Calculated properties

formula & space group & functional & remark & total magnetic moment per atom [Bohr magnetons per atom] \\
\hline
CsCl-type TiCo & - & r2SCAN & - & 0.45 \\
Ti2GaC MAX phase & P63/mmc & r2SCAN & - & 0.00 \\
sodium iodate & Pnma & r²SCAN+rVV10 & - & 0.00 \\
AgMgVO4 & Pnma & r²SCANh & - & 0.00 \\
YZrNi$_2$ & Pmmn & r2SCAN & - & 0.00 \\
ScNi$_4$Pd & F-43m & PBE & - & 0.00 \\
Ti$_2$MoBi & I4/mmm & r2SCAN & - & 0.00 \\
CsNi$_2$S$_2$ & I4/mmm & PBE & - & 0.27 \\
antiperovskite La$_3$InC & - & PBE & - & 0.00 \\
Ti$_2$VB$_2$C$_2$ & R3m & PBEsol & - & 0.00 \\
NiInGe & R-3m & r2SCAN & - & 0.00 \\
ScPdAu2 & P4/mmm & PBEsol & - & 0.00 \\
TiNbPd$_8$ & Pmm2 & r2SCAN & - & 0.00 \\
Ba$_2$La$_6$Sb$_7$ & Fm-3m & r2SCAN & - & 0.07 \\
Ag$_2$CdBr$_4$ & Imma & r2SCAN & - & 0.00 \\
Cs$_5$GdO$_4$ & Cm & r2SCAN & the magnetic order is undecided & 0.70 \\
LaRhP & I4$_1$md & r²SCAN+rVV10 & - & 0.00 \\
AgTaO(SeO$_3$)$_2$ & Cmcm & r²SCAN+rVV10 & - & 0.00 \\
LaRuCuSn$_2$ & P4/nmm & r2SCAN & - & 0.00 \\
TlBi$_2$CuS$_4$ & P2/m & r2SCAN & - & 0.00 \\
LaPt4In & F-43m & r²SCAN+rVV10 & - & 0.00 \\
Dy2ZrS5 & Pnma & r2SCAN & 4f moments left out & 0.00 \\
FrPaO$_3$ & Pm-3m & r²SCAN+rVV10 & - & 0.00 \\
ScTi & P4/mmm & r2SCAN & - & 0.00 \\
BaMn$_2$Al$_9$ & P6/mmm & r2SCAN & - & 0.32 \\
hexagonal indium zinc sulfide & P3m1 & r²SCAN+rVV10 & - & 0.00 \\
PON & P32 & r2SCAN & - & 0.00 \\
BaGd$_3$Pt$_4$ & Pmmn & r2SCAN & the magnetic order is undecided & 2.74 \\
Li$_2$PdO$_3$ & C2/m & r2SCAN & - & 0.00 \\
KLaTi$_2$O$_6$ & Cmcm & r2SCAN & - & 0.00 \\
TlInCl$_4$ & I-42m & r²SCAN+rVV10 & - & 0.00 \\
LaCoGe & P4/nmm & r²SCAN+rVV10 & - & 0.00 \\